First-principles data

Calculations on monoclinic P4Ta [C2/c] with PET-MAD-S 1.6 (machine-learned potential) yield a Hill-averaged shear modulus GH of 86.74 GPa, a Young's modulus (Voigt–Reuss–Hill average) of 212.7 GPa, a Poisson's ratio (Voigt–Reuss–Hill average) of 0.226, a polycrystalline longitudinal elastic wave velocity vl of 6.448 km/s, a transverse sound velocity vt of the polycrystalline aggregate of 3.836 km/s and a Debye temperature from elastic constants of 490.1 K.
Calculations on rhombohedral B2Ba2CaO6 [R-3m] with PBEsol (remark: doubtful: the cell is unstable against strain in DFT) yield a Hill-averaged shear modulus GH of 23.99 GPa, a Young's modulus (Voigt–Reuss–Hill average) of 65.98 GPa, a C11 of 180.6 GPa, a C12 of 109.7 GPa, a C13 of 56.78 GPa and a C33 of 83.96 GPa.
With MACE-MPA-0 (machine-learned potential), we obtain for tetragonal CdK2O4Si [I-4] (remark: doubtful: it relaxed to a cell whose proportions differ from the given one's by over 8%) a Hill-averaged shear modulus GH of 20.21 GPa, a Young's modulus (Voigt–Reuss–Hill average) of 53.95 GPa, a C11 of 110.7 GPa, a C12 of 27.27 GPa, a C13 of 48.85 GPa and a C33 of 50.75 GPa.
Calculations on La2Ag2SiSn [P3m1] with PET-OMat-S (machine-learned potential) yield a Hill-averaged shear modulus GH of 33.00 GPa, a Young's modulus (Voigt–Reuss–Hill average) of 84.51 GPa, a C11 of 124.2 GPa, a C12 of 54.48 GPa, a C13 of 46.18 GPa and a C33 of 67.67 GPa.
With PET-MAD-S 1.6+D3(BJ) (machine-learned potential), we obtain for orthorhombic ordered Ba0.75Ca0.25Te [Cmmm] a Hill-averaged shear modulus GH of 19.81 GPa, a Young's modulus (Voigt–Reuss–Hill average) of 49.84 GPa, a Poisson's ratio (Voigt–Reuss–Hill average) of 0.258, a polycrystalline longitudinal elastic wave velocity vl of 3.490 km/s, a transverse sound velocity vt of the polycrystalline aggregate of 1.994 km/s and a Debye temperature from elastic constants of 192.7 K.
With PET-MAD-S 1.6 (machine-learned potential), we obtain for tetragonal FrK2O4Ta [I-42m] a Hill-averaged shear modulus GH of 9.86 GPa, a Young's modulus (Voigt–Reuss–Hill average) of 27.15 GPa, a C11 of 71.88 GPa, a C12 of 23.57 GPa, a C13 of 28.16 GPa and a C33 of 39.57 GPa.
Calculations on CaAg5Si [P4/mmm] with SevenNet-l3i5 (machine-learned potential) yield a Hill-averaged shear modulus GH of 6.92 GPa, a Young's modulus (Voigt–Reuss–Hill average) of 19.97 GPa, a C11 of 81.64 GPa, a C12 of 52.49 GPa, a C13 of 47.76 GPa and a C33 of 65.70 GPa.
With SevenNet-0+D3(BJ) (machine-learned potential), we obtain for trigonal HInRbSb [P3m1] a Hill-averaged shear modulus GH of 6.81 GPa, a Young's modulus (Voigt–Reuss–Hill average) of 17.89 GPa, a C11 of 32.23 GPa, a C12 of 13.13 GPa, a C13 of 11.29 GPa and a C33 of 16.88 GPa.
Calculations on tetragonal Co2GeLaP [I4mm] with MACE-MPA-0 (machine-learned potential) yield a Hill-averaged shear modulus GH of 63.15 GPa, a Young's modulus (Voigt–Reuss–Hill average) of 159.4 GPa, a C11 of 219.4 GPa, a C12 of 68.04 GPa, a C13 of 87.69 GPa and a C33 of 117.9 GPa.
With PET-MAD-S 1.6 (machine-learned potential), we obtain for tetragonal CuGaZn [P4/nmm] a Hill-averaged shear modulus GH of 12.42 GPa, a Young's modulus (Voigt–Reuss–Hill average) of 35.49 GPa, a C11 of 102.3 GPa, a C12 of 70.68 GPa, a C13 of 76.59 GPa and a C33 of 98.60 GPa.
With PBEsol, we obtain for tetragonal ordered Sc0.8Al0.2N [I4/m] a Hill-averaged shear modulus GH of 161.7 GPa, a Young's modulus (Voigt–Reuss–Hill average) of 388.7 GPa, a C11 of 422.2 GPa, a C12 of 119.7 GPa and a C13 of 116.7 GPa.
With PBEsol, we obtain for Ca4Mg4SnGe3 [I4mm] a Hill-averaged shear modulus GH of 32.73 GPa, a Young's modulus (Voigt–Reuss–Hill average) of 79.49 GPa, a maximum zone-centre vibrational frequency of the computational cell of 301.1 cm-1, an E_mix (ref. CaMgSn and CaMgGe, both P4/nmm) of 10.36 meV atom⁻¹, a Poisson's ratio (Voigt–Reuss–Hill average) of 0.214 and a polycrystalline longitudinal elastic wave velocity vl of 5.140 km/s.
With PBEsol, we obtain for Sc3Y2N5 [I4/mmm] a Hill-averaged shear modulus GH of 142.6 GPa, a Young's modulus (Voigt–Reuss–Hill average) of 341.7 GPa, a C11 of 377.7 GPa, a C12 of 92.39 GPa, a C13 of 92.73 GPa and a C33 of 385.8 GPa.
With MACE-MPA-0 (machine-learned potential), we obtain for triclinic ordered TiSnTe1.5S0.5Se2 [P1] a Hill-averaged shear modulus GH of 6.45 GPa, a Young's modulus (Voigt–Reuss–Hill average) of 15.31 GPa, a maximum zone-centre vibrational frequency of the computational cell of 337.5 cm-1, an E_mix (ref. TiSnS2Se2 and TiSnTe2Se2, both C2) of -0.636 meV atom⁻¹, a Poisson's ratio (Voigt–Reuss–Hill average) of 0.186 and a polycrystalline longitudinal elastic wave velocity vl of 1.966 km/s.
Calculations on tetragonal Ca2LaNiSr [P4/mmm] with SevenNet-l3i5 (machine-learned potential) yield a Hill-averaged shear modulus GH of 9.94 GPa, a Young's modulus (Voigt–Reuss–Hill average) of 26.85 GPa, a C11 of 40.26 GPa, a C12 of 19.24 GPa, a C13 of 22.88 GPa and a C33 of 68.96 GPa.
With GFN1-xTB (tight binding), we obtain for orthorhombic Al2Ga3InP6 [Pmm2] a Hill-averaged shear modulus GH of 36.36 GPa, a Young's modulus (Voigt–Reuss–Hill average) of 93.21 GPa, a Poisson's ratio (Voigt–Reuss–Hill average) of 0.282, a calculated Vickers hardness (empirical relation) of 5.490 GPa, a polycrystalline longitudinal elastic wave velocity vl of 5.881 km/s and a transverse sound velocity vt of the polycrystalline aggregate of 3.241 km/s.
Calculations on orthorhombic Hf3Mo [Immm] with PET-MAD-S 1.6 (machine-learned potential) yield a Hill-averaged shear modulus GH of 57.52 GPa, a Young's modulus (Voigt–Reuss–Hill average) of 147.5 GPa, a Poisson's ratio (Voigt–Reuss–Hill average) of 0.282, a polycrystalline longitudinal elastic wave velocity vl of 3.844 km/s, a transverse sound velocity vt of the polycrystalline aggregate of 2.117 km/s and a Debye temperature from elastic constants of 257.0 K.
Calculations on monoclinic CrIn2N3Y6 [C2/m] with MACE-MPA-0 (machine-learned potential) yield a Hill-averaged shear modulus GH of 42.59 GPa, a Young's modulus (Voigt–Reuss–Hill average) of 107.9 GPa, a maximum zone-centre vibrational frequency of the computational cell of 389.3 cm-1, an E_mix (ref. Y2InN and Y2CrN, both R-3m) of -43.73 meV atom⁻¹, a Poisson's ratio (Voigt–Reuss–Hill average) of 0.267 and a polycrystalline longitudinal elastic wave velocity vl of 4.841 km/s.
Calculations on monoclinic ordered Ga0.25Al0.75As0.5P0.25Sb0.25 [Pm] with MACE-MPA-0 (machine-learned potential) yield a Hill-averaged shear modulus GH of 32.07 GPa, a Young's modulus (Voigt–Reuss–Hill average) of 83.52 GPa, a maximum zone-centre vibrational frequency of the computational cell of 380.8 cm-1, an E_mix (ref. GaAl3As3Sb and GaAl3P3Sb, both Amm2) of 1.816 meV atom⁻¹, a Poisson's ratio (Voigt–Reuss–Hill average) of 0.302 and a calculated Vickers hardness (empirical relation) of 4.842 GPa.
With PET-OMAD-S (machine-learned potential), we obtain for monoclinic ordered NaIn0.5Al0.5SeS [C2] a Hill-averaged shear modulus GH of 8.08 GPa, a Young's modulus (Voigt–Reuss–Hill average) of 22.00 GPa, a maximum zone-centre vibrational frequency of the computational cell of 437.2 cm-1, an E_mix (ref. Na2InAlSe4 and Na2InAlS4, both I-4) of 2.069 meV atom⁻¹, a Poisson's ratio (Voigt–Reuss–Hill average) of 0.361 and a polycrystalline longitudinal elastic wave velocity vl of 3.360 km/s.
With r2SCAN, we obtain for tetragonal AgB2CuS4 [I-4] a Hill-averaged shear modulus GH of 44.62 GPa, a Young's modulus (Voigt–Reuss–Hill average) of 117.9 GPa, a maximum zone-centre vibrational frequency of the computational cell of 646.6 cm-1, an E_mix (ref. CuBS2 and AgBS2, both I-42d) of 33.86 meV atom⁻¹, a Poisson's ratio (Voigt–Reuss–Hill average) of 0.321 and a polycrystalline longitudinal elastic wave velocity vl of 6.196 km/s.
With PET-MAD-S 1.6 (machine-learned potential), we obtain for monoclinic ordered CaHf0.5Zr0.5Sb1.5P0.5 [Pm] a Hill-averaged shear modulus GH of 39.52 GPa, a Young's modulus (Voigt–Reuss–Hill average) of 97.86 GPa, a maximum zone-centre vibrational frequency of the computational cell of 253.7 cm-1, an E_mix (ref. Ca2HfZrSb4 and Ca2HfZrP4, both P2/m) of 33.66 meV atom⁻¹, a Poisson's ratio (Voigt–Reuss–Hill average) of 0.238 and a polycrystalline longitudinal elastic wave velocity vl of 4.408 km/s.
With MACE-MPA-0 (machine-learned potential), we obtain for hexagonal ordered Ba2.5Sr0.5BPO3 [P-6m2] a Hill-averaged shear modulus GH of 30.03 GPa, a Young's modulus (Voigt–Reuss–Hill average) of 73.94 GPa, a maximum zone-centre vibrational frequency of the computational cell of 1169 cm-1, an E_mix (ref. Sr3BPO3 and Ba3BPO3, both P63/mmc) of -4.842 meV atom⁻¹, a Poisson's ratio (Voigt–Reuss–Hill average) of 0.231 and a polycrystalline longitudinal elastic wave velocity vl of 4.334 km/s.
Calculations on orthorhombic Al4NP3 [Amm2] with PET-OMAD-S (machine-learned potential) yield a Hill-averaged shear modulus GH of 48.37 GPa, a Young's modulus (Voigt–Reuss–Hill average) of 124.1 GPa, a Poisson's ratio (Voigt–Reuss–Hill average) of 0.283, a calculated Vickers hardness (empirical relation) of 7.304 GPa, a polycrystalline longitudinal elastic wave velocity vl of 7.917 km/s and a transverse sound velocity vt of the polycrystalline aggregate of 4.358 km/s.
Calculations on BaBi2O6 [P-31m] with r2SCAN yield a Hill-averaged shear modulus GH of 31.87 GPa, a Young's modulus (Voigt–Reuss–Hill average) of 84.00 GPa, a C11 of 160.4 GPa, a C12 of 86.65 GPa and a C13 of 45.01 GPa.
Calculations on rhombohedral ordered In0.2Ga0.8P0.4As0.6 [R3m] with GFN1-xTB (tight binding) yield a Hill-averaged shear modulus GH of 30.82 GPa, a Young's modulus (Voigt–Reuss–Hill average) of 79.67 GPa, a C11 of 109.5 GPa, a C12 of 43.18 GPa, a C13 of 37.20 GPa and a C33 of 122.8 GPa.
Calculations on monoclinic lithium metagermanate (Li2GeO3) [Cc] with rigid-ion Morse (force field) yield a Hill-averaged shear modulus GH of 31.18 GPa, a Young's modulus (Voigt–Reuss–Hill average) of 80.79 GPa, a Poisson's ratio (Voigt–Reuss–Hill average) of 0.295, a polycrystalline longitudinal elastic wave velocity vl of 5.601 km/s, a transverse sound velocity vt of the polycrystalline aggregate of 3.018 km/s and a Debye temperature from elastic constants of 452.8 K.
With PBEsol, we obtain for HfPdSi [Pnma] a Hill-averaged shear modulus GH of 102.4 GPa, a Young's modulus (Voigt–Reuss–Hill average) of 259.6 GPa, a Poisson's ratio (Voigt–Reuss–Hill average) of 0.267, a polycrystalline longitudinal elastic wave velocity vl of 5.412 km/s, a transverse sound velocity vt of the polycrystalline aggregate of 3.050 km/s and a Debye temperature from elastic constants of 403.1 K.
With EAM (force field), we obtain for rhombohedral Au3Co [R-3m] a Hill-averaged shear modulus GH of 36.70 GPa, a Young's modulus (Voigt–Reuss–Hill average) of 102.9 GPa, a C11 of 239.9 GPa, a C12 of 152.2 GPa, a C13 of 136.3 GPa and a C33 of 239.2 GPa.
With PBEsol, we obtain for tetragonal magnesium sulfate (MgSO4) [I41/amd] a Hill-averaged shear modulus GH of 48.19 GPa, a Young's modulus (Voigt–Reuss–Hill average) of 123.8 GPa, a C11 of 145.4 GPa, a C12 of 28.43 GPa and a C13 of 82.25 GPa.
With BEEF-vdW, we obtain for Mg2LaHgP3 [P63/mmc] a Hill-averaged shear modulus GH of 27.18 GPa, a Young's modulus (Voigt–Reuss–Hill average) of 70.65 GPa, a C11 of 115.2 GPa, a C12 of 47.77 GPa, a C13 of 27.16 GPa and a C33 of 99.98 GPa.
With SevenNet-0 (machine-learned potential), we obtain for cubic CaGaMgSr [F-43m] a Hill-averaged shear modulus GH of 6.33 GPa, a Young's modulus (Voigt–Reuss–Hill average) of 17.59 GPa, a C11 of 36.26 GPa, a C12 of 21.85 GPa, a C44 of 5.80 GPa and a Poisson's ratio (Voigt–Reuss–Hill average) of 0.390.